DFT results

* quartz (silica) in P3_221, C replacing O, charge -1, spin 1/2, about C1 symmetry, nucleus: O with 2 Si at 1.60 to 1.62 Å, 3.49 Å from the atom with the most spin: DD-PBE0 on HSE06 geometries isotropic ¹⁷O HFCC -3.50 MHz, uniaxial hyperfine constant b of the oxygen-17 nucleus (A∥ = a + 2b) -0.73 MHz, electric quadrupole interaction constant eQV_zz/h of O-17 -5.66 MHz, Voronoi atomic spin population ρ 0.010 electrons
* single-atom H adsorbate on free-standing penta-PdS2 monolayer: rev-vdW-DF2 (remark: such values missed their lab check) ε(+/0) − Ev 0.30 eV, Ec − ε(+/0) 1.00 eV, defect level ε(+1/0) with respect to the vacuum level -5.48 eV, ε(0/−) − Ev 0.90 eV, Ec − ε(0/−) 0.40 eV, defect level ε(0/-1) with respect to the vacuum level -4.88 eV